Calculated properties

[rev-vdW-DF2//r²SCAN+rVV10] ZnF2(110) facet, ligand transfer F* + SOCl2 → Cl* + SOFCl, which hands Cl to a top Zn atom (originally bonded to 5 F), 1.65 nm² cell (remark: r2SCAN+rVV10 missed its lab check on barriers; a lower path may exist): intrinsic barrier from the adsorbed state = 0.71 eV, TS energy relative to separated reactants = -0.18 eV, transition-state energy relative to the adsorbed products = 0.11 eV